Q: What does r2SCAN+U give for FeAl2O4 [#141] (at 300 K)?
A: The frequency below which heat is carried (50%) is 91 cm-1 and the frequency below which heat is carried (90%) is 320 cm-1.